[ωB97M-V//r²SCAN+rVV10] a-SiO₂ slab with 4.1 surface OH per nm², tetrakis(dimethylamido)hafnium adsorbed on a full inhibitor layer of methanesulfonic acid (bound by MeSO3H + OH* → CH3SO3* + H2O; 3.4 per nm²), less one molecule per cell,, 1.45 nm² cell (remark: not checked against measurements; one patch of a glass that a learned potential made; the slab has a lower form): molecular adsorption energy (negative if bound) = -0.93 eV
[rev-vdW-DF2//r²SCAN+rVV10] amorphous Si₃N₄, surface groups: 4.3 NH₂/nm² + 4.3 NH/nm², (cyclopentadienyl)tris(dimethylamido)hafnium adsorbed on a full inhibitor layer of butylamine (bound by BuNH2 → C4H11N*; 1.7 per nm²), less one molecule per cell,, 1.16 nm² cell (remark: not checked against measurements; one patch of a glass that a learned potential made; the slab has a lower form): molecular adsorption energy (negative if bound) = -1.06 eV
[r²SCAN+rVV10] clean Ru(0001), bis(2,4-dimethylpentadienyl)ruthenium adsorbed, 1.01 nm² cell (remark: crowded by its periodic images; the adsorbed molecule has a nearly broken bond): molecular adsorption energy (negative if bound) = -3.71 eV
[rev-vdW-DF2//r²SCAN+rVV10] bare Cu(111), bis(ethylcyclopentadienyl)ruthenium adsorbed on a full inhibitor layer of benzotriazole (bound by benzotriazole → C6H4N3* + ½ H2; 4.7 per nm²), 1.48 nm² cell (remark: not checked against measurements): molecular adsorption energy (negative if bound) = -0.53 eV
[r²SCAN+rVV10] clean W(110), bis(ethylbenzene)molybdenum adsorbed on a full inhibitor layer of (dimethylamino)trimethylsilane (bound by SiMe3(NMe2) → SiC5H14N* + ½ H2; 2.0 per nm²), less one molecule per cell,, 1.48 nm² cell (remark: not checked against measurements; a structure isn't fully relaxed): molecular adsorption energy (negative if bound) = -2.43 eV
[rev-vdW-DF2//r²SCAN+rVV10] H/O/TiN(111) with a full O layer on the next-layer N sites and an H:O ratio of 1:3, H sitting on O, MoCl5 adsorbed, 0.93 nm² cell (remark: not checked against measurements; includes a rearrangement of the surface): molecular adsorption energy (negative if bound) = -1.54 eV
[HSE06-D3(BJ)//r²SCAN+rVV10] a-Al₂O₃ slab with 7.2 surface OH per nm², isopropoxodimethylaluminium adsorbed on a full inhibitor layer of (dimethylamino)trimethylsilane (bound by SiMe3(NMe2) + H* → SiC3H9* + C2H7N; 2.7 per nm²), 1.11 nm² cell (remark: not checked against measurements; one patch of a glass that a learned potential made; the slab has a lower form): molecular adsorption energy (negative if bound) = -1.30 eV
[r²SCAN+rVV10] a-HfO₂ slab with 6.7 surface OH per nm², (3-aminopropyl)triethoxysilane adsorbed, 1.19 nm² cell (remark: not checked against measurements; one patch of a glass that a learned potential made): molecular adsorption energy (negative if bound) = -2.09 eV